formula, system, method, remark, thermochemical threshold at 0 K [eV]
gas-phase dissociative ionization e⁻ + Mo(vtms)(CO)5 → Mo(vtms)(CO)4⁺ + CO + 2 e⁻, vtms: vinyltrimethylsilane, r2SCAN-D4//ωB97X-D3(BJ), not checked against measurements; a structure keeps a stray imaginary mode, 8.90
gas-phase ion-pair formation e⁻ + Zr(SiH3)(NMe2)3 → Zr(NMe2)3⁺ + SiH3⁻ + e⁻, -, ωB97M-V//ωB97X-D3(BJ), not checked against measurements, 6.64
the gas-phase dissociative electron attachment e⁻ + Hf(CF3)(NMe2)3 → Hf(CF3)(NMe2)2 + NMe2⁻, -, PBE0-D3(BJ)//ωB97X-D3(BJ), not checked against measurements, 3.81
gas-phase dissociative electron attachment e⁻ + ScEt2(OH) → ScEt(OH) + C2H5⁻, -, PBE0-D3(BJ)//ωB97X-D3(BJ), not checked against measurements, 3.08
ion-pair process e⁻ + Fe(CO)4(N2) → [Fe(CO)4]⁻ + [N2]⁺ + e⁻ (gas phase), -, ωB97M-V//ωB97X-D3(BJ), not checked against measurements; the double hybrid and the other functionals disagree, 14.39
gas-phase dissociative ionization e⁻ + PtMe2(PMe3) → PtMe(PMe3)⁺ + CH3 + 2 e⁻, -, r2SCAN-D4//ωB97X-D3(BJ), not checked against measurements, 8.21
the gas-phase ion-pair formation e⁻ + CrOF4 → CrF4⁻ + O⁺ + e⁻, -, CCSD(T)//ωB97X-D3(BJ), not checked against measurements; a large triples correction, 12.25
gas-phase dissociative electron attachment e⁻ + Sc(iPr)Cl2 → Sc(iPr)Cl + Cl⁻, -, B2GP-PLYP-D3(BJ)//ωB97X-D3(BJ), not checked against measurements, 1.89
gas-phase dissociative electron attachment e⁻ + In(OH)(Me-amd)2 → In(Me-amd)2 + OH⁻, "Me-amd: N,N'-dimethylacetamidinato", ωB97M-V//ωB97X-D3(BJ), not checked against measurements, 2.24
gas-phase dissociative electron attachment e⁻ + SbH(NEtMe)2 → Sb(NEtMe)2 + H⁻, -, PBE0-D3(BJ)//ωB97X-D3(BJ), not checked against measurements, 2.01
the gas-phase dissociative ionization e⁻ + ScCl3(thf) → ScCl2(thf)⁺ + Cl + 2 e⁻, thf: tetrahydrofuran, B2GP-PLYP-D3(BJ)//ωB97X-D3(BJ), not checked against measurements, 11.09
the gas-phase dissociative electron attachment e⁻ + SeMe(OSiMe3) → Se(OSiMe3)⁻ + CH3, -, r2SCAN-D4//ωB97X-D3(BJ), not checked against measurements, 0.43